Computed values

| Compound | Symmetry | Method | Result |
|---|---|---|---|
| A15 Ti<sub>3</sub>Pt | - | r²SCAN | magnetisation 0.088 T; spin polarisation at Fermi level 3 % |
| Co2IrBr8 | P-1 | r2SCAN+U+rVV10 | magnetisation 0.041 T; spin polarisation at Fermi level -68 % |
| Na2CuZnF8 | Cmmm | r²SCAN | magnetisation 0.078 T; spin polarisation at Fermi level 100 % |
| InMoO4 | Cmmm | r2SCAN+U | magnetisation 0.16 T |
| manganese nickel germanide MnNi<sub>15</sub>Ge<sub>4</sub> | P4/mmm | r²SCAN | magnetisation 0.39 T; spin polarisation at Fermi level -53 % |
| Gd3SiI3 | I4132 | r2SCAN+rVV10 | magnetisation 0.011 T; spin polarisation at Fermi level 17 % |
| potassium plutonium sulfide KPu<sub>2</sub>S<sub>3</sub> | P6<sub>3</sub>/mmc | r2SCAN+rVV10 | magnetisation 0.85 T; spin polarisation at Fermi level 100 % |
| potassium nickel rhodium fluoride KNiRhF<sub>5</sub> | Imma | r2SCAN+U | magnetisation 0.041 T; spin polarisation at Fermi level -85 % |
| C4H12N2NiO6S2 | P21/c | r2SCAN+rVV10 | magnetisation 0.10 T |
| HfTi3Zn8 | P3m1 | r²SCAN | magnetisation 0.34 T; spin polarisation at Fermi level -2 % |
| potassium nickel oxide K<sub>3</sub>NiO<sub>2</sub> | P4<sub>1</sub>2<sub>1</sub>2 | r²SCAN | magnetisation 0.094 T |
| CoCrRuO6 | P42nm | r2SCAN+U | magnetisation 0.41 T; spin polarisation at Fermi level 31 % |